Calculations on AlN:Sc (50 cat%), layered hexagonal structure with the layers fixed flat (clamped to the wurtzite phase's (0001) plane at -2% biaxial strain, one quasi-random Al24Sc24N48 cell) with r2SCAN+rVV10 yield a mean qB(Al) of 2.51 e, a mean qB(Sc) of 1.85 e and a mean qB(N) of -2.18 e.

Calculations on the reaction [C2H3O2]* + Ru(tmm)(CO)3 → [C2H3O2]Ru(tmm)(CO)2* + CO (Ru(tmm)(CO)3 = tricarbonyl(trimethylenemethane)ruthenium) at a full inhibitor layer of acetic acid (bound by AcOH + OH* → C2H3O2* + H2O; 3.9 per nm²) on amorphous Ta2O5 with 4.7 OH per nm² (1.27 nm² cell, gas at 10 Pa) with transition-state theory on rev-vdW-DF2//r2SCAN+rVV10 (remark: not checked against measurements; from a constrained structure, not a true saddle; one patch of a glass that a learned potential made; the slab has a lower form; with estimated vibrations) yield a log10 of the net rate per site in s⁻¹ at 150 °C, ignoring competing reactions of -15.5, a log10 of the net rate per site in s⁻¹ at 250 °C, ignoring competing reactions of -12.7 and a log10 of the net rate per site in s⁻¹ at 350 °C, ignoring competing reactions of -10.7.

Calculations on an H atom (neighbours In at 1.92 Å (which has 6 O), In at 1.98 Å (5 O); nearest O at 2.46 and 2.51 Å) at interstitial H (charge -1; as H on metal; nearest metals In at 1.9 Å, In at 2.0 Å, Ga at 2.8 Å, Ga at 3.0 Å and In at 3.3 Å) in amorphous In-Ga-Zn oxide (In:Ga:Zn = 2:2:1) with LAK on r2SCAN geometries (remark: such values missed their lab check, which had only other elements; a learned potential made the glass; usually not the lowest form at this charge) yield a nuclear quadrupole coupling constant C_Q of ²H of -0.033 MHz and an asymmetry ηQ of the quadrupole coupling tensor of 0.84.

With rev-vdW-DF2, we obtain for BHOH(a) → BH(a) + OH(a) on the molybdenum (110) surface (remark: this method missed its lab check) an activation barrier relative to the adsorbed reactant of 0.97 eV.

With r²SCAN, we obtain for a Ga atom (bonded to 4 O; 3.61 Å from the defect) at interstitial H (charge +1; as a hydroxyl; nearest metals Ga at 2.4 Å, In at 2.7 Å, In at 2.8 Å, Ga at 2.9 Å and Zn at 3.0 Å) in amorphous In-Ga-Zn oxide (In:Ga:Zn = 2:1:1) (remark: such values missed their lab check; a learned potential made the glass) a C_Q (e²qQ/h) of ⁷¹Ga of -18.9 MHz and an asymmetry ηQ of the quadrupole coupling tensor of 0.52.

Calculations on an In atom (neighbours O at 2.05, 2.13, 2.13, 2.15 and 2.20 Å; nearest metal Zn at 2.92 Å; 4.19 Å from the defect) at an O vacancy (charge +1; the missing O was bonded to 2 In, 1 Ga and 1 Zn; nearest metals Ga at 2.1 Å, In at 2.1 Å, Zn at 2.6 Å, In at 2.6 Å and Zn at 3.5 Å) in reduced-density amorphous InGaZnO4 (ρ = 4.75 g cm⁻³) with HSE06 on r2SCAN geometries (remark: not checked against measurements; a learned potential made the glass; this method's Ga and In couplings were 30 to 70% too small in two measured radicals; the isotropic part lacks core polarization; this form is never the stable one in HSE06) yield a ¹¹⁵In isotropic hyperfine coupling constant of 78.9 MHz, a principal value of A(¹¹⁵In) with the smallest magnitude of 78.0 MHz, a middle eigenvalue of the In-115 hyperfine matrix (ordered by magnitude) of 78.3 MHz and a largest-magnitude principal value of the ¹¹⁵In hyperfine tensor of 80.3 MHz.

Calculations on the reaction PhCOOH → C7H5O2* + H* (by O-H scission; PhCOOH = benzoic acid) on clean Ru(0001) (1.01 nm² cell) with rev-vdW-DF2//r2SCAN+rVV10 (remark: not checked against measurements) yield a reaction energy with the products still adsorbed, referenced to the separated reactants of -3.54 eV.

Calculations on an isolated pair of neutral Rb and Xe atoms (lowest electronic state found, relative to the separate atoms) with scalar-relativistic LDA (remark: not checked against measurements) yield a V(r = 3.5 Å) of 0.006 eV, a V(r = 3.75 Å) of -0.031 eV and a V(r = 4 Å) of -0.045 eV.

Calculations on the N-terminated rock-salt TiN(111) / fcc Ir(111) junction (listed from the bottom up, matched at 13:16 surface cells, strained by up to 0.4%, each crystal's close-packed rows turned from the last one's by 14°) with LAK + Landauer transport (remark: the same calculation in r2SCAN missed its lab check on sharp joins of pure metals; an idealized interface) yield a specific resistance (resistance × area) of 1.75 fΩ m², a mean probability of reflection for electrons arriving from the underlying TiN of 68.6 %, a mean electron reflection probability for incidence from the upper Ir of 77.5 % and a Landauer conductance per unit cross-sectional area of 0.4168 ×10¹⁵ S/m².

With LDA on r2SCAN+rVV10 geometries, we obtain for N in place of O at the 180° domain wall on (11-20) in R3c LiNbO3 (the Y wall, charge -1, defect at (0.875, 0.25, 0.625) of the non-polar parent's rhombohedral cell, one defect per 82 Å² of wall) (remark: not checked against measurements; uncorrected for its images' field, which can attract the wall) an Eb to the domain wall (positive if attractive) of 0.075 eV and an abs(ΔE) between the two domains of 0.003 eV.

With PBEsol ΔSCF on r2SCAN geometries, we obtain for an Al-for-Si substitution complexed with a missing N atom in beta-Si3N4 (charge 0, on the N site with 3 Si at 1.73 Å, atom: N with 2 Si at 1.69 to 1.70 Å and 1 Al at 1.81 Å, 1.8 Å from the defect) (remark: such values missed their lab check) a N 1s binding energy shift with respect to the corresponding site in the pristine bulk of -0.70 eV and a N 1s XPS chemical shift vs. the mean of all nitrogen sites in the defect-free crystal of -0.60 eV.

With ωB97M-V//ωB97X-D3(BJ), we obtain for the gas-phase dissociative ionization e⁻ + Zr(MeCp)Me(OMe) → Zr(MeCp)(OMe)⁺ + CH3 + 2 e⁻ (remark: not checked against measurements) a thermodynamic threshold energy at 0 K of 8.56 eV.